Computed values

Formula & Symmetry & System & Functional & Result \\
\hline
MgTaRh2 & P4/mmm & W substituting for Ta, 1 in 8 & r2SCAN & substitution energy E$_{sub}$ 0.57 eV \\
orthorhombic gadolinium tin oxide Gd$_{3}$SnO & #21 & Si incorporated on the Sn sublattice, substitution level 1/6 & HISS & net magnetic moment of the simulation cell (spin only) 0.376 μB; max. atomic spin moment m$_{s}$ 7.144 μB \\